Calculations on the reaction Hf-N-H* + TiCl4 → Hf-N-TiCl3* + HCl (next cycle's ligand exchange; following N-H* + HfCl4 → N-HfCl3* + HCl and then N-HfCl3* + NH3 → N-HfCl2(NH2)* + HCl and then N-HfCl2(NH2)* + NH3 → N-HfCl(NH2)2* + HCl and then N-HfCl(NH2)2* + NH3 → N-Hf(NH2)3* + HCl; the grafted Hf is bonded to one N and two NH2 of the surface) on β-Si3N4(0001), surface coverage 6.0 NH2 nm⁻² and 6.0 NH nm⁻² (in-plane supercell area 1.50 nm²) with ωB97M-V//r2SCAN+rVV10 (remark: r2SCAN+rVV10 missed its lab check on barriers; a higher saddle may lie on the way; a lower path may exist; the saddle covers only a later part of the step; the saddle covers only part of the step; the saddle may be that of another motion) yield an E_b,rev referenced to the adsorbed products of 0.71 eV.

With r2SCAN-D4/SMD//B3LYP-D4, we obtain for the aqueous-phase oxidation of SiH-Si at its Si-Si bond (corner site, H-passivated Si10 cluster, (111) model) by H2O2 with HCl (3 additional explicit water molecules, 1 M preassociated etchant, single-step oxidation) (remark: this method missed its lab check) a Gibbs free energy of association of the separated reactants into the reactant complex at 25 °C of 34.3 kJ/mol, a transition-state Gibbs free energy relative to separated reactants, formation of 2 Si-O bonds with Si-Si and O-O cleavage and 2 H transfers at 25 °C of 103.8 kJ/mol and a ΔG(separated reactants → product complex) at 25 °C of -429.6 kJ/mol.

Calculations on polar orthorhombic (Pca21) Hf0.5Zr0.5O2 with Sc on 6.25% of the cation sites and H on 3.12% of the anion sites (stress-free, one quasi-random Hf15Zr15Sc2O62H2 cell) with r²SCAN (remark: not checked against measurements) yield a mean optical dielectric constant of 4.88.

Calculations on H3O⁺-mediated In–O bond hydrolysis in In(OH)2(H2O)–OIn(OH)2(H2O) (In2O3 cluster model) in aqueous solution (hydrolysis reaction, 3 additional explicit waters, etchant concentration 1 mol/L) with PBE0-D3(BJ)/SMD//B3LYP-D4 (remark: this method missed its lab check; the change with temperature is unreliable; the metal has fewer neighbors than in many solids, so may react far more easily than its film; the metal may hold too few waters; ωB97M-V's barriers on metals are below measured ones; forms with a further bridge, which can be much lower, were left out) yield a log10 of the Eyring rate constant per bond (s⁻¹) at 80 °C and 1 M etchant of 6.0 and a log10 of the Eyring rate constant per bond (s⁻¹) at 160 °C and 1 M etchant of 7.4.

Calculations on an interstitial Ag atom in a-SiOₓ (x = 1.5) (total charge +1, sample mean over the set of cells) with r²SCAN (remark: the glass is a bond-switching model) yield a total spin moment at the initial state (IS) of the hop of 0.0 Bohr magnetons, a d_min(Ag–X), X = any atom, migration initial state of 2.31 Å and an initial-state strain energy of the glass matrix for migration of 0.32 eV.

Calculations on a loss peak (mostly the antisymmetric C-H stretch of CH3 bonded to Si) in the infrared difference spectrum (after less before, reacting groups only, field normal to the surface, 20 cm-1 line width) of the step O-SiMe3* + MoO2Cl2 → O-MoO2Cl* + SiMe3Cl (earlier: SiMe3(NMe2) binds at O-H and loses NMe2 as HNMe2) on α-cristobalite SiO2(101) with 4.9 single silanols per nm² (1.6 nm² cell) with r2SCAN+rVV10 (remark: not checked against measurements; the product may have lower forms) yield an IR int. loss (normalized per cell, height-matched single line) of 16 km/mol.

Calculations on the gas-phase reaction of Cu(dmap)2 with atomic hydrogen to give Cu(CH3N(CH3)CH2C(CH3)O)(dmap) and H2 (dmap: 1-dimethylamino-2-propoxide) with transition-state theory with Eckart tunneling on ωB97M-V//ωB97X-D3(BJ) (remark: not checked against measurements; spin-contaminated) yield a high-pressure-limit log₁₀(reaction efficiency per collision) at 100 °C of -3.1, a high-pressure-limit log₁₀(reaction efficiency per collision) at 200 °C of -2.9, a high-pressure-limit log₁₀(reaction efficiency per collision) at 300 °C of -2.8 and a high-pressure-limit log₁₀(reaction efficiency per collision) at 400 °C of -2.7.

With r²SCAN, we obtain for C on Si's site next to vanadium (V, which isn't a vacancy) on Si's site in 4H-SiC [P63mc] (4H polytype, charge 0, C1 symmetry, local vibrational mode: the 4th highest of 6, mostly of atoms other than the defect's C, in a phonon gap) (remark: its lab check passed, but had no case like this) a harmonic vibrational frequency shift on substituting ¹³C for the defect's ¹²C of -1.6 cm⁻¹.

With r2SCAN on r2SCAN+rVV10 geometries, we obtain for a surface N atom (bonded to 2 H and Hf, and to N of the adsorbate; 1.1 Å above the adsorbate-free surface's top heavy atom) beside reacted NF3 (split into F2N (on N) and F (on Hf)) on aminated (001) surface of monoclinic HfO2 with 3.8 bridging NH2 and 3.8 bridging OH groups per nm² (adsorbate coverage of 0.95 per nm²) (remark: the surface is metastable, as it has a lower form; other products may be lower) a Bader atomic charge q(N) in the electronic ground state of -0.81 e and an atoms-in-molecules (AIM) charge on N with the core vacancy present and its charge counted of -0.95 e.

With r²SCAN, we obtain for an O atom (bonded to 2 In and 1 Zn; 3.13 Å from the defect) at an O vacancy with one H 2.6 Å away (charge -1; as H on metal; the missing O was bonded to 3 In and 1 Zn; the metals nearest to the vacant site are Ga at 1.7 Å, In at 1.7 Å, In at 2.5 Å, In at 2.9 Å and Zn at 3.2 Å) in non-crystalline In–Ga–Zn oxide with [In]:[Ga]:[Zn] = 4:1:1 (remark: not checked against measurements; a learned potential made the glass; metals trap two of the electrons, and in HSE06 such forms are almost never as stable as charge +1; without the cell's charged background, about 0.2 eV higher per unit of positive charge; with the core hole its sign may differ) an O 1s XPS binding energy shift (initial-state approximation) referenced to the mean of all O sites in the defect-free film of 0.04 eV and an initial-state oxygen 1s core-electron binding energy minus that of the same atom without the defect of 0.16 eV.

Calculations on a Si atom (bonded to 3 Si at 2.31 to 2.33 Å; 2.5 Å from the defect's centre; 3.6 Å into the Si from the interface) at a Si vacancy (charge +1; spin moment 1 μB; 2.1 Å into the Si from the interface) in a stack of SiO2-covered Si(001) strained by 1.5% in biaxial compression with HSE06 (remark: one small model of the interface) yield a ground-state intrinsic atomic orbital (IAO) charge on the silicon atom of -0.05 e.

With r²SCAN, we obtain for the bound C–vacancy pair, with the vacancy on the Mo site, in intermetallic Mo3Al [Pm-3n] (relative to the vacancy-free host, C adjacent to 4 Mo and 2 Al, CH4 as C source and H2 as by-product, pure Mo as reservoir for the removed Mo) (remark: not checked against measurements) a heat of solution without zero-point correction of 5.52 eV and a ZPE-corrected solution energy of 4.92 eV.

With r2SCAN ΔSCF, we obtain for a N_O-Mo_In pair in bixbyite diindium trioxide [Ia-3] (charge +2, on the In site with 6 O at 2.13 to 2.23 Å, atom: Mo with 1 N at 1.75 Å and 5 O at 1.90 to 2.35 Å, part of the defect) (remark: such values missed their lab check, which had only other elements; less sure, as charge may have moved towards the hole) a Mo 3d binding energy minus that of molybdenum substituting for indium in charge state +3 of -1.22 eV and a core-hole screening contribution to the Mo 3d binding-energy shift with respect to substitutional Mo_In with charge +3 of 0.14 eV.

Calculations on the pre-reaction complex of the gas-phase oxidative addition W(CO)5 + H2S → WH(SH)(CO)5 (calculated as a singlet) with ωB97X-D3(BJ) yield an entropy minus the summed entropies of the isolated reactants, all at 1 bar and 298 K of -132.8 J/(mol K) and a net charge of the first reactant fragment from Hirshfeld population analysis of -0.24 e.

Calculations on C2H6 on amorphous Al2O3 bearing 7.2 nm⁻² F (molecularly adsorbed at 0.90 per nm²) with rev-vdW-DF2//r2SCAN+rVV10 (remark: not checked against measurements; one small patch, and a learned potential made the glass; the surface is metastable, as it has a lower form) yield an energy of adsorption, negative when adsorption is favorable of -0.30 eV.

Calculations on an O atom (neighbours In at 2.07 Å (which has 5 O), In at 2.12 Å (6 O), In at 2.13 Å (6 O); 2.69 Å from the defect) at interstitial H (charge -1; as H on metal; nearest metals In at 1.8 Å, Ga at 2.3 Å, In at 2.9 Å, In at 2.9 Å and In at 3.7 Å) in amorphous In-Ga-Zn oxide (In:Ga:Zn = 10:1:1) with r²SCAN (remark: not checked against measurements; a learned potential made the glass; usually not the lowest form at this charge; without the cell's charged background, about 0.2 eV higher per unit of positive charge; with the core hole its sign may differ) yield an O 1s XPS binding energy shift (initial-state approximation) referenced to the mean of all O sites in the defect-free film of -0.38 eV and an initial-state oxygen 1s core-electron binding energy minus that of the same atom without the defect of -0.65 eV.

Calculations on a W_Hf-Mg_Hf pair in hafnium zirconate [Pc] (polar orthorhombic phase, Hf and Zr in alternate (001) planes, charge -1, spin 1/2, about C1 symmetry, nucleus: Hf with 7 O at 2.03 to 2.26 Å, 3.81 Å from the atom with the most spin) with DD-PBE0 on HSE06 geometries yield a Voronoi spin population of the atom of 0.003 electrons.

With r²SCAN, we obtain for R3m InGaZnO4 with Tl substituted for 6.25% of the Zn atoms (7.7×10²⁰ cm⁻³) (non-SOC calculation, crystal with distinct Ga and Zn layers, ordered array of charge-neutral dopants, undoped lattice constants from r2SCAN) (remark: the same calculation in HSE06 missed its lab check) a calculated shift in band-gap energy when the undoped host is given as many electrons, balanced by a uniform positive background charge of -0.001 eV, an optical band gap widening (undoped host, same electron concentration, jellium background) of 1.007 eV, an optical mass of the pristine host at the same free-electron density with compensating jellium of 0.390 m₀ and an unscreened plasma energy ħω_p of the undoped host at the same electron density in jellium of 1.65 eV.

With PBEsol ΔSCF on r2SCAN+rVV10 geometries, we obtain for a C atom (bonded to 2 H and 2 C; one of 2 alike) of intact adsorbed tricarbonyl(1,3-cyclohexadiene)ruthenium on hydroxyl-covered monoclinic ZrO2(-111) with a bridging OH density of 4.5 × 10¹⁴ cm⁻² (adsorbate coverage of 0.75 per nm²) (remark: its lab check passed, but had no case like this) a BE(C 1s) relative to E_vac of the surface prior to adsorption (single-line experimental calibration) of 290.20 eV.

Calculations on Ti at the coincidence-lattice interface between Ir(111) and Si-terminated 3C-SiC(111) (area per solute 0.77 nm², supercell with 4:3 surface cells, rotation angle 30°, in-plane strains in SiC of 1.9% and 1.9%) with PBEsol (remark: the same calculation in r2SCAN missed its lab check; an idealized interface, with no sites tried inside the SiC; the conductor would break within itself first) yield a Rice-Wang change in work of separation per solute atom, solute on the Ir fracture surface (negative if embrittling) of -0.20 eV.

With DD-PBE0 on HSE06 geometries, we obtain for Li on Mg's site next to interstitial H in MgO [Fm-3m] (charge -1, spin 1/2, about C3v symmetry) (remark: this charge is never the stable one) a combined contribution of all hydrogen atoms to the net spin magnetisation of 0.54 electrons, a combined contribution of all lithium atoms to the net spin magnetisation of 0.01 electrons, a combined contribution of all magnesium atoms to the net spin magnetisation of 0.02 electrons and a combined contribution of all oxygen atoms to the net spin magnetisation of 0.43 electrons.

Calculations on P on In's site in ZnInGaO4 [R3m] (ordered model, charge +2) with r2SCAN + T-matrix (remark: not checked against measurements; the defect's scattering is probably a little low; a charged defect's resonance can depend on the cell's size; the real, disordered material conducts heat much less well) yield a lowest resonant phonon-scattering frequency, sharp or broad, from the scattering phase shifts of 2.4 THz.

Calculations on the Si adatom on Ni/Si-terminated δ-Ni2Si(001) (most stable termination, unreconstructed) with RPBE (remark: the same calculation in r2SCAN missed its lab check on pure metals' adatoms; its lowest form is Ni vacancy plus Si adatom plus Ni adatom; this ideal face wouldn't be stable in equilibrium) yield an E_m∥, migration barrier in the [010] direction of 0.50 eV, an E_a of diffusion ∥ [010], formation energy included, stoichiometric crystal at 300 °C of 1.22 eV, an E_TS − E(lowest metastable state) on the migration path along [010] of 0.49 eV, a saddle-point energy E_sp for jumps parallel to [010], measured from the unreconstructed defect of 0.46 eV, a barrier height for migration crosswise to [010] of 0.68 eV and a sum of formation and migration energies for diffusion across [010], stoichiometric composition at 300 °C of 1.41 eV.

With r2SCAN on r2SCAN+rVV10 geometries, we obtain for Cl-doped 2H-WSe2 (P63/mmc) with 1.56% of Se sites substituted (5.0×10²⁰ cm⁻³) (bulk layered compound, periodic impurities in the neutral charge state, lattice vectors from r2SCAN+rVV10 before doping, SOC off) (remark: the same calculation in HSE06 missed its lab check) a calculated shift in band-gap energy when the undoped host is given as many electrons, balanced by a uniform positive background charge of -0.002 eV, an optical mass of the pristine host at the same free-electron density with compensating jellium of 0.561 m₀ and an unscreened plasma energy ħω_p of the undoped host at the same electron density in jellium of 1.11 eV.